Computed values

| formula | space group | method | result |
|---|---|---|---|
| rhombohedral CrSn4Se8 | R-3m, No. 166 | r²SCAN+rVV10 | field gradient Vzz (Cr) -0.55 ×10²¹ V/m²; field gradient's asymmetry (Cr) 0.85; quadrupole coupling size (Cr) 1.99 MHz; highest NQR line (Cr) 1.11 MHz |
| rhombohedral Hf2V3W | R-3m, No. 166 | r²SCAN | field gradient Vzz (Hf) 9.87 ×10²¹ V/m²; field gradient's asymmetry (Hf) 0.04; quadrupole coupling size (Hf) 804 MHz; highest NQR line (Hf) 172 MHz; field gradient Vzz (V) 1.34 ×10²¹ V/m²; field gradient's asymmetry (V) 0.29 |
| SrAlO(BO3) | Pccn | r²SCAN | field gradient Vzz (Sr) 4.32 ×10²¹ V/m²; field gradient's asymmetry (Sr) 0.84; quadrupole coupling size (Sr) 31.8 MHz; highest NQR line (Sr) 4.99 MHz; field gradient Vzz (Al) -1.13 ×10²¹ V/m²; field gradient's asymmetry (Al) 0.63 |
| Sn4Te2SeS | P2/m | r²SCAN+rVV10 | field gradient Vzz (Se) -5.55 ×10²¹ V/m²; field gradient's asymmetry (Se) 0.26; field gradient Vzz (S) -2.05 ×10²¹ V/m²; field gradient's asymmetry (S) 0.22; quadrupole coupling size (S) 3.43 MHz; highest NQR line (S) 1.73 MHz |
| tetragonal Mg30ZnAlO32 | P4/mmm, No. 123 | r²SCAN | field gradient Vzz (Zn) 5.37 ×10²¹ V/m²; field gradient's asymmetry (Zn) 0.00; quadrupole coupling size (Zn) 15.8 MHz; highest NQR line (Zn) 4.75 MHz; field gradient Vzz (Al) -2.64 ×10²¹ V/m²; field gradient's asymmetry (Al) 0.00 |
| tetragonal LaCu2Sn2 | I4/mmm, No. 139 | r²SCAN | field gradient Vzz (La) 2.16 ×10²¹ V/m²; field gradient's asymmetry (La) 0.00; quadrupole coupling size (La) 10.8 MHz; highest NQR line (La) 2.30 MHz; field gradient Vzz (Cu) -1.51 ×10²¹ V/m²; field gradient's asymmetry (Cu) 0.00 |
| tetragonal NiRhSn | P4/nmm, No. 129 | r²SCAN | field gradient Vzz (Ni) 1.50 ×10²¹ V/m²; field gradient's asymmetry (Ni) 0.00; quadrupole coupling size (Ni) 5.87 MHz; highest NQR line (Ni) 2.94 MHz; field gradient Vzz (Rh) -3.85 ×10²¹ V/m²; field gradient's asymmetry (Rh) 0.00 |
| tetragonal Pt4Cu3Ga | P4/mmm, No. 123 | r²SCAN | field gradient Vzz (Ga) 0.07 ×10²¹ V/m²; field gradient's asymmetry (Ga) 0.00; quadrupole coupling size (Ga) 0.306 MHz; highest NQR line (Ga) 0.153 MHz |
| cubic Fr2AgAmBr6 | Fm-3m, No. 225 | r²SCAN+rVV10 | field gradient Vzz (Fr) -0.66 ×10²¹ V/m²; field gradient's asymmetry (Fr) 0.04; field gradient Vzz (Ag) -0.27 ×10²¹ V/m²; field gradient's asymmetry (Ag) 0.39; field gradient Vzz (Br) 13.5 ×10²¹ V/m²; field gradient's asymmetry (Br) 0.10 |
| cubic RaHfS3 | Pm-3m, No. 221 | r²SCAN+rVV10 | field gradient Vzz (Ra) 0.00 ×10²¹ V/m²; field gradient Vzz (Hf) 0.00 ×10²¹ V/m²; field gradient Vzz (S) 1.93 ×10²¹ V/m²; field gradient's asymmetry (S) 0.00; quadrupole coupling size (S) 3.24 MHz; highest NQR line (S) 1.62 MHz |
| Y2Ni2Zn15 | R-3m | r²SCAN | field gradient Vzz (Y) -1.31 ×10²¹ V/m²; field gradient's asymmetry (Y) 0.00; field gradient Vzz (Ni) -2.05 ×10²¹ V/m²; field gradient's asymmetry (Ni) 0.00; quadrupole coupling size (Ni) 8.03 MHz; highest NQR line (Ni) 4.02 MHz |
| monoclinic Mg2NiSn2 | C2/m, No. 12 | r²SCAN | field gradient Vzz (Ni) -1.30 ×10²¹ V/m²; field gradient's asymmetry (Ni) 0.40; quadrupole coupling size (Ni) 5.10 MHz; highest NQR line (Ni) 2.62 MHz |
| monoclinic Ti3AuC | P21/m, No. 11 | r²SCAN | field gradient Vzz (C) 0.38 ×10²¹ V/m²; field gradient's asymmetry (C) 0.80 |
| trigonal BaYZn2Ge2 | P-3m1, No. 164 | r²SCAN | field gradient Vzz (Zn) 5.81 ×10²¹ V/m²; field gradient's asymmetry (Zn) 0.00; quadrupole coupling size (Zn) 17.1 MHz; highest NQR line (Zn) 5.14 MHz; field gradient Vzz (Ge) -1.59 ×10²¹ V/m²; field gradient's asymmetry (Ge) 0.00 |
| monoclinic CuGaW2O8 | C2/c, No. 15 | r²SCAN | field gradient Vzz (Cu) -0.83 ×10²¹ V/m²; field gradient's asymmetry (Cu) 0.34; quadrupole coupling size (Cu) 4.43 MHz; highest NQR line (Cu) 2.26 MHz; field gradient Vzz (Ga) 2.35 ×10²¹ V/m²; field gradient's asymmetry (Ga) 0.28 |
| monoclinic protactinium(V) oxybromide | C2/m, No. 12 | r²SCAN+rVV10 | field gradient Vzz (Pa) -29.3 ×10²¹ V/m²; field gradient's asymmetry (Pa) 0.44; field gradient Vzz (O) 0.21 ×10²¹ V/m²; field gradient's asymmetry (O) 1; quadrupole coupling size (O) 0.129 MHz; highest NQR line (O) 0.034 MHz |